Calculated properties

crystal & symmetry & system & method & remark & result & measured \\
\hline
Pt2CdZn & P4/mmm & (110) surface, 4.1 Å film & GGA-PBEsol & - & density of states N(E) averaged over approximately E_F ± 0.2 eV 0.371 states/eV per atom & - \\
bcc Fe & Im-3m & - & LDA & - & density of states N(E) averaged over approximately E_F ± 0.2 eV 0.956 states/eV per atom; avg. Fermi velocity v_F 4.099 10⁵ m/s; electron spin polarization in an energy window around E_F 44.99 %; largest atomic spin magnetic moment 2.153 Bohr magnetons & ordered moment 2.18 μB (for Fe, spin moment, 3d plus 4s, neutron diffraction) \\
VRuN & I-4m2 & (100) surface, 6.1 Å film & r²SCAN & - & density of states N(E) averaged over approximately E_F ± 0.2 eV 0.802 states/eV per atom & - \\
TiVSi4 & Amm2, no. 38 & - & GGA-PBEsol & - & density of states N(E) averaged over approximately E_F ± 0.2 eV 0.506 states/eV per atom & - \\
PdNiGe2 & Pmn21, no. 31 & - & r²SCAN & - & density of states N(E) averaged over approximately E_F ± 0.2 eV 0.290 states/eV per atom & - \\
RuNiGe2(001) surface & P21, no. 4 & 4.7 Å film & GGA-PBE & doubtful & density of states N(E) averaged over approximately E_F ± 0.2 eV 0.461 states/eV per atom & - \\
FeNiB2(010) surface & P21/m, no. 11 & 9.1 Å film & vdW-DF-cx & doubtful & density of states N(E) averaged over approximately E_F ± 0.2 eV 0.456 states/eV per atom & - \\
TiSnSe4 & C2/m & sheet, 1 layer & PBE+D3(BJ) & - & density of states N(E) averaged over approximately E_F ± 0.2 eV 0.209 states/eV per atom & - \\
Co2ZrSi2 & I4/mmm & (100) surface, 5.6 Å film & GGA-PBEsol & - & density of states N(E) averaged over approximately E_F ± 0.2 eV 1.015 states/eV per atom & - \\
Ta2WMo2(010) surface & Fmmm, no. 69 & 9.1 Å film & GGA-PBE & - & density of states N(E) averaged over approximately E_F ± 0.2 eV 0.704 states/eV per atom & - \\
SnPbSi3CGe4 & Cm & (010) surface, 7.8 Å film & GGA-PBE & - & density of states N(E) averaged over approximately E_F ± 0.2 eV 0.303 states/eV per atom & - \\
TiCu & P-6m2 & - & BLYP & - & density of states N(E) averaged over approximately E_F ± 0.2 eV 1.206 states/eV per atom; avg. Fermi velocity v_F 2.685 10⁵ m/s & - \\
L12 Cu3Au & Pm-3m & (111) surface, 4.3 Å film & WC & doubtful: the k-mesh, or the interpolation on it, may be too coarse & density of states N(E) averaged over approximately E_F ± 0.2 eV 0.309 states/eV per atom & - \\
AuCdSb & F-43m, no. 216 & - & GGA-PBE & - & density of states N(E) averaged over approximately E_F ± 0.2 eV 0.304 states/eV per atom; avg. Fermi velocity v_F 8.905 10⁵ m/s & - \\
NbRu2Ti & Fm-3m & (110) surface, 4.4 Å film & GGA-PBEsol & doubtful & density of states N(E) averaged over approximately E_F ± 0.2 eV 0.876 states/eV per atom & - \\
orthorhombic NiGe & Pnma & (100) surface, 8.1 Å film & LDA & - & density of states N(E) averaged over approximately E_F ± 0.2 eV 0.564 states/eV per atom & - \\
C14 TaCo2 & P63/mmc & (10-10) surface, 4.1 Å film & r²SCAN+rVV10 & - & density of states N(E) averaged over approximately E_F ± 0.2 eV 1.071 states/eV per atom; electron spin polarization in an energy window around E_F -18.34 %; largest atomic spin magnetic moment 1.710 Bohr magnetons & - \\
NbMoSe4 & Cm, no. 8 & two-dimensional crystal, 1 layer & rev-vdW-DF2 & - & density of states N(E) averaged over approximately E_F ± 0.2 eV 0.693 states/eV per atom & - \\
rutile VO2(100) surface & P42/mnm, no. 136 & 9.2 Å film & GGA-PBE & - & density of states N(E) averaged over approximately E_F ± 0.2 eV 0.402 states/eV per atom; electron spin polarization in an energy window around E_F 97.86 %; largest atomic spin magnetic moment 1.373 Bohr magnetons & - \\
β-SrSi2(110) surface & I41/amd, no. 141 & 4.7 Å film & PBEsol+D3(BJ) & - & density of states N(E) averaged over approximately E_F ± 0.2 eV 0.371 states/eV per atom & - \\
Si5C2Ge3(100) surface & I-4m2, no. 119 & 5.4 Å film & GGA-PBEsol & - & density of states N(E) averaged over approximately E_F ± 0.2 eV 0.490 states/eV per atom & - \\
B1 HfN(001) surface & - & 11.3 Å film & GGA-PBE & - & density of states N(E) averaged over approximately E_F ± 0.2 eV 0.325 states/eV per atom & - \\
FeB-type TiSi(010) surface & Pnma, no. 62 & 7.2 Å film & GGA-PBEsol & - & density of states N(E) averaged over approximately E_F ± 0.2 eV 0.692 states/eV per atom & - \\
NbCu(10-10) surface & P63/mmc, no. 194 & 13.8 Å film & GGA-PBE & - & density of states N(E) averaged over approximately E_F ± 0.2 eV 0.701 states/eV per atom & - \\